We ran GGA-PBEsol on NaCd4O4 (I4/m, No. 87) and found that its density is 6.86 g/cm³, its energy above competing phases is 69 meV/atom and its states at Fermi level is 0.15 per eV per atom.

We ran r²SCAN on LiPbZrVO6 (R3, No. 146) and found that its density is 6.22 g/cm³, its energy above competing phases is 188 meV/atom and its cohesive energy is 5.70 eV/atom.

When Cd3Se2S (Cc, No. 9) is calculated with r2SCAN+rVV10, the density is 5.36 g/cm³, the energy above competing phases is 3 meV/atom and the cohesive energy is 2.82 eV/atom.

We ran r2SCAN+U on wolframite-type magnesium tungstate (P2/c, No. 13) and found that its density is 6.89 g/cm³ and its energy above competing phases is -100 meV/atom. In the lab, it shows a density of 6.89 g/cm³.